When CpNiNO + HCOOH → Ni(HCOO)(NO) + CpH (gas phase) is calculated with transition-state theory with Eckart tunneling on r2SCAN-D4//ωB97X-D3(BJ) (remark: the same calculation in ωB97M-V missed its lab check on rates; spin-contaminated; part of the path wasn't followed, so the barrier may be higher), the log10 k_HPL at 100 °C (k in cm³/molecule/s) is -25.2, the log10 k_HPL at 200 °C (k in cm³/molecule/s) is -22.7, the log10 k_HPL at 300 °C (k in cm³/molecule/s) is -20.9 and the log10 k_HPL at 400 °C (k in cm³/molecule/s) is -19.7. When a surface O atom (bonded to 2 Zr, and to Zn of the adsorbate; 0.1 Å above the adsorbate-free surface's top heavy atom; one of 2 alike) beside the adsorbed product of the step ZnEt* → Zn* + Et* (earlier: ZnEt2 dissociates at its bond to Et) on clean m-ZrO₂(1̄11) (surface concentration Γ = 0.75 nm⁻²) is calculated with PBEsol ΔSCF on r2SCAN+rVV10 geometries (remark: its lab check passed, but had no case like this; the product may have lower forms), the O 1s BE (vs. E_vac of the adsorbate-free surface, one-point calibration to experiment) is 535.21 eV and the O 1s BE shift from the substrate signal is -0.13 eV. We ran PBEsol on r2SCAN geometries on the recoil ejection of F from the surface of AlN(0001), with three F for every four top Al atoms (kick along the outward normal to the F atom, which has 2 F-Al bonds to the surface and lies 0.49 Å below the highest atom, 1.00 nm² cell at 0 K) (remark: not checked against measurements) and found that its energy cost of removing a neutral fluorine atom with all atomic positions fixed is 7.33 eV. When a bilayer of GaSe-type GaInSe2 (Se-Ga-In-Se from the bottom) on ZrSe2 midway between AbC AccA and AbC BaaB stacking (stacking listed bottom to top, anions in uppercase, layers strained to a common in-plane lattice constant) is calculated with HSE06-D3(BJ) on r2SCAN+rVV10 geometries (remark: not checked against measurements; sensitive to the layer spacing, which this method didn't relax), the energy relative to AbC AccA stacking is 30.72 meV per unit cell. When a polar Pca2_1 Hf₀.₅Zr₀.₅O₂(001) slab between the (0001) faces of two rhenium electrodes shorted together (ordered alloy, 8 cation layers thick, Re (hcp) strained to the film's in-plane lattice, single-domain state, abrupt interfaces, polarization zero at cubic fluorite) is calculated with HSE06 band edges on the r2SCAN+rVV10 line-up (remark: this method missed its lab check; the electrode is strained by up to 5.5%), the conduction-band offset from the electrode Fermi level (P away from the interface) is 1.97 eV, the electron barrier height for polarization directed toward the interface is 2.89 eV, the p-type SBH (polarization away from the interface) is 3.82 eV and the hole Schottky barrier height with polarization pointing toward the interface is 2.90 eV. We ran r2SCAN+rVV10 on the reaction Si-O + NH3 → Si-NH2 + H-O of one molecule with one Si-O bond in amorphous TiSi₂O₆ network (at a typical Si–O–Si linkage of 126°, breaking bond 1.63 Å, target Si bonded to 4 O, leaving O to 2 Si) (remark: this method missed its lab check on reaction energies; a learned potential made the glass; other bonds change too; the search is unsure in glasses with a metal; counted from a lower form of the glass) and found that its reaction free energy ΔG (T = 25 °C, p = 1 bar for each gas) is 1.22 eV, its reaction free energy ΔG (T = 400 °C, p = 1 bar for each gas) is 1.83 eV and its reaction free energy ΔG (T = 900 °C, p = 1 bar for each gas) is 2.59 eV. We ran TASK on r2SCAN+rVV10 geometries on 2H-MoTe2 (P63/mmc) with I on 1% of the Te sites (2.6×10²⁰ cm⁻³) (bulk layered crystal, periodic array of neutral dopants, at the undoped r2SCAN+rVV10 lattice, no spin-orbit coupling) (remark: not checked against measurements; the sampled k-points may miss some valleys) and found that its height of the Fermi level above the conduction band bottom in the undoped crystal with the same free-electron density and a uniform neutralising background is 0.048 eV. When the Zn–N complex (Zn_Ga–N_O) in monoclinic gallium sesquioxide (charge +2, spin 1, on the Ga site with 4 O at a mean 1.84 Å and the O site with 3 Ga at a mean 1.91 Å, about C1 symmetry, nucleus: Ga with 5 O at 1.89 to 2.04 Å, 2.44 Å from the atom with the most spin) is calculated with PBEsol on HSE06 geometries (remark: the ground state is unsure; the isotropic part lacks core polarization), the isotropic hyperfine parameter a(⁶⁹Ga) is 9.29 MHz and the dipolar hyperfine coupling T(⁶⁹Ga) (A∥ = A_iso + 2T) is 4.20 MHz. When CH₃C(O)CHCCH₂ on the Si-terminated PtSi(011) surface (axes b < a < c) with a precoverage of 15.8 Si per nm² (in-plane cell area 1.58 nm²) is calculated with RPBE//rev-vdW-DF2 (remark: the same calculation in rev-vdW-DF2 missed its lab check on clean surfaces; the surface itself rearranges; the search may have missed a lower arrangement of the layer), the E_ads (negative if bound) is -1.81 eV and the coverage-induced change in adsorption energy from the clean surface (positive if weaker) is 0.46 eV. When Arᵢ migration in rutile tin(IV) oxide (path: the lowest for long-range travel along one line, charge 0) is calculated with HSE06 (remark: not checked against measurements), the diffusion barrier is 0.23 eV, the migration volume (positive if pressure raises the barrier) is 1.2 Å3, the strain derivative of the migration barrier for biaxial strain in the (001) plane (tensile positive) is -26 meV/%, the minimum strain derivative of the migration barrier over orientations, uniaxial stress along [100] (tensile strain positive) is -7 meV/% and the (∂E_m/∂ε)_max over orientations, uniaxial stress along [100], tension positive is -4 meV/%. When the aqueous conversion of [Ag(C2HO4)(H2O)2] (distorted T-shaped, singlet, ligand bound by 1 carboxyl O, protonated at carboxyl O) to [Ag(C2HO4)(H2O)] (T-shaped, singlet, ligand bound by 2 carboxyl O, protonated at carboxyl O) (balanced by liquid water; ligand, in any protonation state: oxalate) is calculated with r2SCAN-D4/SMD//B3LYP-D4 with no outer waters (remark: not checked against measurements), the standard Gibbs free energy change at 25 °C is -1.3 kJ mol⁻¹. We ran PBEsol on HSE06 geometries on the vacancy–Se complex (V_Ga–Se_As) in ZB gallium monoarsenide (charge -1, spin 1/2, about Cs symmetry, nucleus: As with 3 Ga at 2.43 to 2.47 Å, with the most spin, mean of 2 alike) (remark: probably depends on the cell's size; the isotropic part lacks core polarization; in a test radical the isotropic part was over 25% off the all-electron value) and found that its isotropic part of the ⁷⁵As hyperfine interaction is 265 MHz and its ⁷⁵As dipolar hyperfine coupling A_dip (A∥ = A_iso + 2A_dip) is 61.1 MHz.